DFT results

## fluorinated α-Al2O3(1-102), with 8.2 terminal F and 8.2 bridging F per nm²
HSE06 ΔSCF on r2SCAN+rVV10 geometries results
remark: its lab check passed, but had no case like this; the surface is metastable, as it has a lower form; its calibration, in a metal, may not carry over
vacuum-referenced Al 2p3/2 XPS binding energy of the interior component at a depth of roughly 6 Å (calibrated to a single measured peak): 84.38 eV